delta-NbN; SevenNet-l3i5 (machine-learned potential); E_f: -0.9 eV/atom [experimental value: NbN (ε, hexagonal, P63/mmc): formation enthalpy -236.6 kJ/mol]
HfSiZr2O8 (#121); DFT-PBE; E_f: -3.3 eV/atom